A nearest-neighbor S_O–S_O pair in ZnO (charge +1, spin 1/2, about Cs symmetry, nucleus: Zn with 3 O at 1.94 to 1.95 Å and 1 S at 2.29 Å, 2.29 Å from the atom with the most spin, mean of 2 alike) was studied in PBEsol on HSE06 geometries (remark: this charge is never the stable one; the isotropic part lacks core polarization), where its isotropic hyperfine coupling constant of ⁶⁷Zn equals -4.60 MHz and its axial component (A∥ − A_iso)/2 of the ⁶⁷Zn hyperfine tensor equals -0.83 MHz.